Compound & Case & Method & Remark & Result \\
\hline
HfO2/SiO2 on Si0.75Ge0.25(001) strained to Si & O atom (bonded to 2 Si at 1.60 to 1.62 Å with an angle of 163°; 3.5 Å from the defect's centre; 2.6 Å into the amorphous SiO2 from the Si0.75Ge0.25/SiO2 interface at the channel's lower face) at a Si dangling bond (backed by two Ge and one Si) with P in place of the Si (charge 0; 0.5 Å into the Si0.75Ge0.25 from the Si0.75Ge0.25/SiO2 interface at the channel's lower face) in a stack & HSE06 ΔSCF & atoms' shifts narrowly missed their lab check; one small model of the interface; the alloy is an ordered stand-in & change in the same atom's O 1s binding energy on introducing the defect -0.14 eV \\
amorphous multicomponent oxide with In, Ga and Zn cations in a mole ratio of 1:3:2 & hydroxyl's O at interstitial H (charge -1; with two electrons trapped on metals) & r2SCAN ΔSCF & a learned potential made the glass; without the cell's charged background, about 0.2 eV higher per unit of positive charge; some sites may ionize in a larger cell; some sites include a lasting rearrangement of the glass; most sites are probably less stable than at charge +1 & ΔE$_{B}$(O 1s) relative to the O average in the defect-free film (mean of 33 sites) 0.87 eV; ΔBE(O 1s) relative to the O mean in the defect-free film (min of 33 sites) -0.20 eV; ΔBE(O 1s) relative to the O mean in the defect-free film (max of 33 sites) 1.88 eV; average O 1s binding energy of the 8 sites bonded to 1 Ga and 1 Zn minus the average for O in the defect-free film 1.02 eV; O 1s XPS binding-energy shift from the element's average in the defect-free film (mean over the 7 sites with a bonding environment of 1 In, 1 Ga and 1 Zn) 0.78 eV; average O 1s binding energy of the 4 sites bonded to 1 In and 1 Zn minus the average for O in the defect-free film 0.40 eV \\